Computed values

Q: What does r²SCAN+rVV10 give for tetragonal Sc2O2Te (space group I4/mmm, No. 139)?
A: The ΔHf is -3.06 eV per atom.

Q: What does PBEsol give for hexagonal Nb3K2Se6 (space group P6_3/mcm, No. 193)?
A: The calculated energy gap is 0.00 eV.

Task: estimate the HSE06 result for orthorhombic ordered Mg0.25Cd0.75O (space group Pmn2_1, No. 31).
Answer: calculated energy gap 1.94 eV

Q: What does r2SCAN give for the (110) surface of LiBiMg7Sn3O16 (space group P1)?
A: The H adsorption energy at an anion site is -2.43 eV.